Computed values

According to HSE06 on r²SCAN geometries, an In atom (bonded to 6 O; 3.83 Å from the defect) at an O vacancy (charge 0; the missing O was bonded to 2 In and 2 Zn; nearest metals In at 1.6 Å, Zn at 1.9 Å, In at 2.2 Å, Zn at 2.7 Å and In at 3.8 Å) in non-crystalline In-Zn oxide of metal composition In:Zn = 5:1 (remark: such values missed their lab check, which had only other elements; a learned potential made the glass; it may ionize in a larger cell) has a quadrupole coupling constant C_Q of ¹¹⁵In of -190 MHz. At the r²SCAN on HSE06 geometries level, Nb on Hf's site next to Sc on Hf's site in monoclinic HfO2 (P21/c) (charge -1, spin 1/2, about C1 symmetry, nucleus: Nb with 7 O at 1.96 to 2.28 Å, part of the defect and with the most spin) (remark: transition-metal guests' couplings missed their lab check; much of the isotropic part may be the PAW potential's error; the PAW potential put a test molecule's isotropic part far off; the orbital term is left out, and may be large; in a test radical the isotropic part was over 25% off the all-electron value) shows a ⁹³Nb isotropic hyperfine coupling constant of -268 MHz. At the r²SCAN+rVV10//rev-vdW-DF2 level, H* on Ir(111) with 5.0 pre-adsorbed CH3C* per nm² (lateral cell area: 1.61 nm²) (remark: the same calculation in rev-vdW-DF2 missed its lab check on clean surfaces; the clean surface's cell may differ in width) shows a change in E_ads with respect to the pristine surface (positive = less strongly bound) of 0.06 eV. According to rev-vdW-DF2, the band of the Si-O stretch of OH bonded to La and Si (mixed with the motion of the slab's own bonds; the higher in wavenumber of 2 such; one mode per cell) at the reacting site after the step La-O-H* + HfCl4 → La-O-HfCl3* + HCl (earlier: LaCp3 binds at O-H and loses Cp as CpH, then H2O replaces the grafted group's Cp with OH, releasing CpH (twice)) on (101) surface of α-cristobalite SiO2 with 4.9 Q³ silanols/nm² (A_cell = 1.6 nm²) (remark: not checked against measurements; the product may have lower forms) has an IR intensity per cell from the dynamic dipole normal to the surface of 78 km/mol. At the r2SCAN level, Y at the Ge position complexed with P at the Ge position in hexagonal GeO2 (charge 0, C1 symmetry, local vibrational mode: the 6th highest of 9, in a phonon gap) shows a tilt of the defect P atom's oscillation direction away from the c-axis of 35 degrees. At the HSE06 level, Ca at the Al position in aluminum antimonide AlSb (#216) (remark: spin-orbit coupling matters here, and is left out; not checked against measurements) shows a (0/−) defect level above the top of the valence band of 0.13 eV and a (0/−) defect level below the bottom of the conduction band of 1.62 eV. At the harmonic transition-state theory on r²SCAN+rVV10//rev-vdW-DF2 level, the reaction AlH3(N(CH3)3)* → AlH3* + N(CH3)3* on Al/Sc-terminated Al3Sc(111) precovered with 2.5 acac per nm² (2.03 nm² cell, acac: acetylacetonate) (remark: the same calculation in rev-vdW-DF2 missed its lab check on clean surfaces' barriers; it may split as it lands; the barrier may be too high, as the path starts above the reactants' lowest state; may be too fast, as any rise to the separated fragments isn't counted) shows a log10 of the rate constant of the forward reaction in s⁻¹ at 200 °C of -1.7, a log10 of the rate constant of the forward reaction in s⁻¹ at 300 °C of 0.8 and a log10 of the rate constant of the forward reaction in s⁻¹ at 400 °C of 2.6. At the rev-vdW-DF2 level, the reaction SiClCH2CHCH2* → CH2CHCH2* + SiCl* on Ni/Si-terminated NiSi(010) (axes b < a < c) shows a carbon-silicon distance in the activated complex (bond being broken) of 2.29 Å, a magnitude of the TS imaginary frequency with the slab atoms held fixed of 150 cm^-1, a q_ads(TS), net Bader charge of -1.11 e and a ZPE difference between transition state and initial state of -0.04 eV. According to HSE06-D3(BJ)//r²SCAN+rVV10, the reaction In(CH3)3(g) → In(CH3)2* + CH3* (dissociative adsorption; In(CH3)2 goes to the As atom and CH3 to the In atom) at two bonded surface atoms (bare In and bare As) on clean InAs (110) (lateral cell area of 1.57 nm²) (remark: not checked against measurements) has a reactant adsorption energy (negative if bound) of -1.39 eV and an E(product) − E(separated reactants) of -1.72 eV. According to PBEsol ΔSCF on HSE06 geometries, an O atom (bonded to 3 Si at 1.82 to 1.84 Å; 0.3 Å from the defect's centre; 2.5 Å into the 4H-SiC from the interface) at a C vacancy (charge +1; spin moment 1 μB; 2.2 Å into the 4H-SiC from the interface) in a stack of heterostructure of SiO2 on 4H-SiC with (11-20) substrate orientation (remark: atoms' shifts narrowly missed their lab check; one small model of the interface; the mean of any spin-split line; atoms move off their sites) has an O 1s core-level shift relative to the same atom in the defect-free structure of 1.74 eV. At the RPBE//rev-vdW-DF2 level, the reaction SiH3CH3* → CH3* + SiH3* on Si-terminated MnP-type RhSi(011) (axes b < a < c) precovered with 8.8 Cl per nm² (1.58 nm² cell) (remark: a pose with a barely broken bond is lower; an adsorbed state may be short-lived; the saddle has no imaginary mode on a rigid slab; the reactant is unbound in this method, so this means little) shows an activation energy from the adsorbed reactant of 2.06 eV. According to r2SCAN, Sr at the Al position in gallium aluminum phosphide Ga3AlP4 (#215) (ordered phase of the alloy) (remark: the spin is unsure) has a no. of unpaired electrons for defect charge 0 of 1, a no. of unpaired electrons for defect charge -1 of 0.0 and a local magnetic moment on the Sr atom in charge state 0, within its PAW sphere of 0.04 Bohr magnetons. At the DLPNO-CCSD(T)/CBS//B3LYP-D4 plus ωB97M-V/SMD solvation level, acid hydrolysis of the Si–O bond in the SiO2 cluster model Si(OSiH3)2F-OSiH3 by aqueous H3O⁺ (microsolvated by 3 extra waters, 1 mol/L etchant, associative route) (remark: this method missed its lab check; probably too high, as the hydronium must stay beside the bond) shows a ΔG for forming the first intermediate, an adduct, from the separate reactants at 25 °C of 84.6 kJ mol⁻¹, a free energy of the second transition state (2 hydrogen transfers) with respect to the isolated reactants at 25 °C of 104.0 kJ mol⁻¹, a relative Gibbs energy of the adduct INT2 (25 °C, separated reactants as zero) of 92.4 kJ mol⁻¹ and a Gibbs free energy of the third intermediate (adduct) relative to the separated reactants at 25 °C of 94.3 kJ mol⁻¹. At the r²SCAN-D4//ωB97X-D3(BJ) level, the gas-phase ligand exchange Rh(EtCp)(cod) + AlCl3 → Rh(cod)Cl + Al(EtCp)Cl2 (cod: 1,5-cyclooctadiene) (remark: not checked against measurements) shows a TS enthalpy at 298 K relative to separated reactants (singlet pathway, step 1 of 2) of -14.4 kJ mol⁻¹. At the r²SCAN+rVV10 level, GaEt3 adsorbed on bare Cu2O(111) (coverage 0.81 per nm², reacted: split into GaC4H10 (on O) and CuC2H5O (with CuO from the surface, unbound), 1 Ga-C bond opened) (remark: not checked against measurements; other products may be lower) shows an energy change on reactive adsorption of the gas-phase molecule (negative if exothermic) of -2.88 eV. According to r2SCAN, CdTe:Br (F-43m, N_Br = 2.3×10²⁰ cm⁻³, 1.56% of Te sites) (periodic neutral dopants, pristine r2SCAN+rVV10 cell) (remark: not checked against measurements) has a ⟨Δa/a⟩ expected on full cell relaxation of 0.101 %, a ratio of linear lattice strain to dopant concentration, ε/N of 4.46 Å^3 and a calculated Eg(strained) − Eg(unstrained) for the dopant-induced lattice strain alone of -0.010 eV.